DFT results

Task: estimate the PBEsol ΔSCF on r2SCAN+rVV10 geometries result for a surface Ti atom (bonded to 5 N, and to Sn of the adsorbate; 0.1 Å below the adsorbate-free surface's top heavy atom) beside reacted Sn(NMe2)4 (split into C6H18N3Sn (on Ti) and C2H6N (on Ti)) on bare TiN(100) (coverage 0.86 per nm²) (remark: its lab check passed, but had no case like this; other products may be lower).
Answer: binding energy offset of the titanium 2p3/2 photoemission peak from the substrate's own peak -0.07 eV

Task: estimate the PBEsol ΔSCF on r2SCAN+rVV10 geometries result for a surface Ti atom (bonded to H and 8 Si, and to C of the adsorbate; level with the adsorbate-free surface's top heavy atom) beside reacted Ta(NMe2)5 (split into C8H24N4Ta (on Si and Ti) and C2H6N (on Ti)) on pristine C54 TiSi2(001) (θ = 0.64 nm⁻²) (remark: its lab check passed, but had no case like this; the thin slab distorts; the surface is metastable, as it has a lower form; other products may be lower).
Answer: binding energy offset of the titanium 2p3/2 photoemission peak from the substrate's own peak 0.38 eV